Calculated properties

Ga interstitial in a-La2Si2O7, charge: +3, configurational average over supercells / r2SCAN+rVV10 on r2SCAN geometries (remark: not checked against measurements; a learned potential made the glass; a lower path may be missing) / barrier to migrate 10 Å from its lowest site 3.35 eV
reaction AlH(N(CH3)3)* → AlH* + N(CH3)3* on Al/Cu-terminated θ-CuAl2(101) / r2SCAN+rVV10//rev-vdW-DF2 (remark: the same calculation in rev-vdW-DF2 missed its lab check) / activation barrier from the adsorbed reactant 0.91 eV
amorphous In-Zn-O with In:Zn = 2:1, In atom (bonded to 6 O; 2.71 Å from the defect) at two interstitial H from a split H2 (charge 0; as one H on metal and a hydroxyl; the metals nearest to either H are Zn at 1.6 Å, Zn at 2.4 Å, In at 2.5 Å, Zn at 2.6 Å and In at 2.7 Å) / r²SCAN (remark: not checked against measurements; a learned potential made the glass; with the core hole its sign may differ) / initial-state In 1s binding-energy shift (relative to its element's mean in the defect-free film) -0.10 eV / initial-state In 1s binding-energy shift (relative to the same atom without the defect) 0.18 eV
a shorted capacitor of wurtzite AlN (0001) between Pt(111) electrodes, 8 cation planes thick, fcc Pt strained to fit the film, abrupt single-domain model, with 1 N added for each outermost cation at its top interface, polarized away from the top interface / RPBE on r2SCAN+rVV10 geometries (remark: not checked against measurements; an electrode reconstructed; an electrode reconstructed in the reference capacitor; includes any change in the interface's reconstruction) / energy change from the stoichiometric interface (relative to N2 at 0 K, uncorrected) 1.37 eV per N added